1. orthorhombic B4BiAsSb2 (space group Amm2): HLE17 onset of strong absorption (10 per μm) 2.523 eV, reflectance at 589 nm 35.10 %, refractive index at 589 nm 3.902, extinction coefficient at 589 nm 0.143, refractive index at 193 nm 1.772, extinction coefficient at 193 nm 3.105
2. MnGa2Se4 (space group I-4), +1% uniaxial strain along [001], other dimensions held: PBEsol onset of strong absorption (10 per μm) 2.213 eV, reflectance at 589 nm 32.89 %, refractive index at 589 nm 3.666, extinction coefficient at 589 nm 0.281, refractive index at 193 nm 1.864, extinction coefficient at 193 nm 1.987
3. Cs2MgCdAg2S4 (space group C222): HSE06 onset of strong absorption (10 per μm) 4.173 eV, reflectance at 589 nm 12.93 %, refractive index at 589 nm 2.123, extinction coefficient at 589 nm 0.000, refractive index at 193 nm 2.000, extinction coefficient at 193 nm 1.340
4. monoclinic PdTeO3 (space group P2_1/m): evGW0@PBEsol onset of strong absorption (10 per μm) 2.870 eV, reflectance at 589 nm 19.20 %, refractive index at 589 nm 2.559, extinction coefficient at 589 nm 0.027, refractive index at 193 nm 2.177, extinction coefficient at 193 nm 1.258
5. tetragonal ordered Hf0.25Zr0.75O2 (space group P422): DD-PBE0+SOC onset of strong absorption (10 per μm) 6.370 eV, reflectance at 589 nm 13.37 %, refractive index at 589 nm 2.153, extinction coefficient at 589 nm 0.000, refractive index at 193 nm 2.991, extinction coefficient at 193 nm 0.191
6. BaCaAl4O8 (space group Pm), -1.5% biaxial strain in the (100) plane: PBEsol onset of strong absorption (10 per μm) 5.401 eV, reflectance at 589 nm 9.992 %, refractive index at 589 nm 1.924, extinction coefficient at 589 nm 0.000, refractive index at 193 nm 2.264, extinction coefficient at 193 nm 0.333
7. Be2Si2SbAs3 (space group C2): DD-r2SCANH onset of strong absorption (10 per μm) 2.839 eV, reflectance at 589 nm 31.79 %, refractive index at 589 nm 3.585, extinction coefficient at 589 nm 0.021, refractive index at 193 nm 1.746, extinction coefficient at 193 nm 2.962
8. tetragonal ordered Sr0.5Ca0.5S2 (space group P4/nbm): evGW0@PBEsol onset of strong absorption (10 per μm) 4.206 eV, reflectance at 589 nm 15.79 %, refractive index at 589 nm 2.319, extinction coefficient at 589 nm 0.000, refractive index at 193 nm 2.886, extinction coefficient at 193 nm 2.065